DFT results

Calculations on strontium chromium cobalt phosphide (SrCrCoP2) (No. 119) with HSE06 hybrid DFT yield a calculated energy gap of 0.0 eV. With r2SCAN+rVV10, we obtain for strontium arsenide (SrAs2) (No. 11) an interband part of Im ε(ω) at a photon energy of 0.5 eV of 9.0, an interband part of Im ε(ω) at a photon energy of 0.75 eV of 7.0, an interband part of Im ε(ω) at a photon energy of 1 eV of 5.9, an interband part of Im ε(ω) at a photon energy of 1.25 eV of 6.0, an interband part of Im ε(ω) at a photon energy of 1.5 eV of 9.7 and an interband part of Im ε(ω) at a photon energy of 2 eV of 11. Calculations on YCuGe3 (P2/m) with r2SCAN meta-GGA yield a PDOS(EF) of yttrium 4d orbitals per eV per atom of Y of 0.27, a PDOS(EF) of copper 3d orbitals per eV per atom of Cu of 0.060, a PDOS(EF) of germanium 4s orbitals per eV per atom of Ge of 0.040 and a PDOS(EF) of germanium 4p orbitals per eV per atom of Ge of 0.14. Calculations on C32H28Cl2CuN4O2 (No. 2) with HSE06 hybrid DFT yield a calculated Eg^dir of 2.52 eV. With r2SCAN+rVV10, we obtain for ZnSb2F8 (No. 12) (remark: elastically unstable) a stiffness matrix element C11 of 67.3 GPa, a stiffness matrix element C12 of 12.8 GPa, a stiffness matrix element C13 of 29.9 GPa, a stiffness matrix element C22 of 160 GPa, a stiffness matrix element C23 of 33.1 GPa and a stiffness matrix element C33 of 51.2 GPa. With r2SCAN meta-GGA, we obtain for intermetallic Sc2ZnSn (No. 123) a PDOS(EF) of scandium 3d orbitals per eV per atom of Sc of 0.89, a PDOS(EF) of zinc 3d orbitals per eV per atom of Zn of 0.007, a PDOS(EF) of tin 5s orbitals per eV per atom of Sn of 0.012 and a PDOS(EF) of tin 5p orbitals per eV per atom of Sn of 0.17. Calculations on potassium sodium plutonium fluoride (K2NaPuF8) (No. 139) with r2SCAN+U yield a Pu magnetic moment of 2.78 Bohr magnetons. Calculations on potassium praseodymium thulium telluride (K3PrTm2Te6) (No. 12) with r2SCAN+rVV10 (remark: 4f levels left out) yield an energy above the hull (EAH) of 5 meV/atom, a calculated density of 5.36 g/cm³ and a formation energy E_f calculated with spin–orbit coupling (SOC) of -1.625 eV per atom. Calculations on Rb2Te2Se3 (C2/m) with r2SCAN+rVV10 yield a DOS at EF of 0.29 per eV per atom. With r2SCAN meta-GGA, we obtain for Rh2TiSb (I4/mmm) a bulk resistivity times mean free path along the axis where the product is largest of 22.9 ×10⁻¹⁶ Ω m². Calculations on gadolinium rhenium carbide (Gd2Re2C3) (No. 12) with r2SCAN meta-GGA yield a ΔEf of -0.4 eV per atom. Calculations on ordered SnSe1.5S0.5 (No. 31) with r2SCAN+rVV10 yield a zz component of the S electric-field-gradient tensor in its principal axis system of -5.92 ×10²¹ V/m², a sulfur electric field gradient (EFG) asymmetry parameter of 0.11, a S quadrupolar coupling constant CQ (absolute value) of 9.94 MHz and a highest NQR transition frequency for S of 4.98 MHz. With r2SCAN+rVV10, we obtain for SrCuInTe3 (P21/m) a CBM effective mass of 0.44 mₑ. Calculations on K6WP4 (P63mc) with r2SCAN+rVV10 yield a conduction-band density-of-states effective mass of 3.7 mₑ, an effective density of states for electrons at T = 300 K of 1.8e+20 cm⁻³, an energy separation between the two lowest conduction bands of 0.21 eV, a hole effective mass of 3.9 mₑ, a hole density-of-states effective mass of 3.1 mₑ and a valence band effective density of states Nv at 300 K of 1.3e+20 cm⁻³. With r2SCAN meta-GGA, we obtain for intermetallic Ti3Ni2Rh (No. 10) a mean Ti Bader volume of 10.0 Å^3, a mean Ni Bader volume of 16.4 Å^3 and a mean Rh Bader volume of 20.1 Å^3. Calculations on La6As3TeSe2 (No. 12) with r2SCAN+rVV10 yield an interband part of Im ε(ω) at a photon energy of 0.5 eV of 7.7, an interband part of Im ε(ω) at a photon energy of 0.75 eV of 2.5, an interband part of Im ε(ω) at a photon energy of 1 eV of 1.0, an interband part of Im ε(ω) at a photon energy of 1.25 eV of 0.56, an interband part of Im ε(ω) at a photon energy of 1.5 eV of 0.42 and an interband part of Im ε(ω) at a photon energy of 2 eV of 1.2. Calculations on barium strontium magnesium fluoride (Ba3SrMg4F16) (No. 8) with r2SCAN shifted to the HSE06 gap yield a long-wavelength limit of the optical refractive index n∞ of 1.47, an optical permittivity ε_opt of 2.16, a n at 589 nm of 1.47, a long-wavelength birefringence of 0.015, a birefringence at a wavelength of 589 nm of 0.016 and an Abbe number (νd) of 100. Calculations on RbAg2F4 (C2/c) with r2SCAN meta-GGA yield a net magnetic moment μ of 0.0 Bohr magnetons per atom. With r2SCAN meta-GGA, we obtain for La5Ge2Bi2 (No. 64) a T_Curie of 36 K, a mean-field critical temperature of 42 K, an asymptotic Curie temperature of 42 K and a magnon bandwidth of 200 meV. With r2SCAN meta-GGA, we obtain for RhPt2Ge4 (R-3m) a width of the photon-energy range with hyperbolic dispersion of 0.00 eV and a mean interband ε″ (800–2500 nm) of 33. With HSE06 hybrid DFT, we obtain for chromium titanium oxide (CrTiO3) (No. 1) a calculated energy gap of 2.1 eV. With r2SCAN+U, we obtain for Ni2Ti3VP6O24 (No. 1) a fully spin-polarised energy range at the top of the valence band of 0.92 eV and an opposite-spin conduction band edge above the CBM of 0.02 eV. Calculations on lanthanum palladium platinum silicide (LaPdPt2Si2) (No. 164) with r2SCAN meta-GGA yield a reflectivity (450 nm) of 40 %, a reflectivity (550 nm) of 47 %, a reflectivity (633 nm) of 59 % and a reflectivity (650 nm) of 61 %. With r2SCAN meta-GGA, we obtain for titanium palladium phosphide (Ti5Pd4P4) (No. 87) (remark: metallic, and in good metals electrons carry most of the heat) a Pugh's ratio B/G of 2.32, a vl of 6.31 km/s, a transverse sound velocity of 3.30 km/s, an average sound speed v_avg of 3.69 km/s, a TD of 451 K and a minimum lattice thermal conductivity κ_min of 1.2 W m-1 K-1.